DFT results

reaction Rh(MeCp)(chd)* → Rh(chd)* + (MeCp)* on Rh(111) precovered with 7.6 O per nm², 1.57 nm² cell, chd: 1,3-cyclohexadiene by harmonic transition-state theory on r2SCAN+rVV10//rev-vdW-DF2 (remark: the same calculation in rev-vdW-DF2 missed its lab check on clean surfaces' barriers; the layer has a lower arrangement that the search missed; the energy of spin polarization is rev-vdW-DF2's; the search may have missed a lower arrangement of the layer; any barrier to entering the layer is left out; the slab's lower magnetic state isn't used; may be too fast, as any rise to the separated fragments isn't counted) => log10(reaction probability per collision from the gas) at 300 °C, site blocking by the layer ignored -1.4
reaction Ru(CH2CHCH2)2(cod)* → Ru(CH2CHCH2)(cod)* + CH2CHCH2* on Ru(0001) precovered with 7.5 CO per nm², 1.59 nm² cell, cod: 1,5-cyclooctadiene by harmonic transition-state theory on r2SCAN+rVV10//rev-vdW-DF2 (remark: the same calculation in rev-vdW-DF2 missed its lab check on clean surfaces' barriers; the barrier may be too high, as the path starts above the reactants' lowest state; the saddle has no imaginary mode on a rigid slab; a lower path may have been missed; any barrier to entering the layer is left out; the saddle is mainly another motion than the bond's breaking; may be too fast, as any rise to the separated fragments isn't counted) => log10(reaction probability per collision from the gas) at 300 °C, site blocking by the layer ignored 0.0
the reaction Mo((CH3)3CN)2(N(CH3)2)2* → Mo((CH3)3CN)2(CH3NCH2)(N(CH3)2)* + H* on Mo(321) precovered with 5.4 CH3 per nm², 1.67 nm² cell by harmonic transition-state theory on rev-vdW-DF2 (remark: this method missed its lab check on clean surfaces' barriers; the barrier may be far too high, as the path may not begin at the reactant's lowest pose; the layer rearranges into a higher form than its reference, and a lower one may exist; the search may have missed a lower arrangement of the layer; may be too fast, as any rise to the separated fragments isn't counted) => log10(reaction probability per collision from the gas) at 300 °C, site blocking by the layer ignored -6.6
the reaction Ir(C2H4)2(Cp)* → Ir(C2H4)(Cp)* + C2H4* on Ir(211) precovered with 1.6 (Cp) per nm², 1.82 nm² cell by harmonic transition-state theory on rev-vdW-DF2 (remark: this method missed its lab check on clean surfaces' barriers; may be too fast, as any rise to the separated fragments isn't counted) => log10(reaction probability per collision from the gas) at 300 °C, site blocking by the layer ignored 0.0
AlCl3* dissociation to AlCl2* and Cl* on the Al/Ir-terminated IrAl(110) surface with 15.6 preadsorbed Ir atoms per nm², slab cell with a surface area of 1.02 nm² by harmonic transition-state theory on r2SCAN+rVV10//rev-vdW-DF2 (remark: the same calculation in rev-vdW-DF2 missed its lab check on clean surfaces' barriers; may be too fast, as any rise to the separated fragments isn't counted) => log10 of the fraction of gas-phase collisions with the surface that lead to reaction at 300 °C 0.0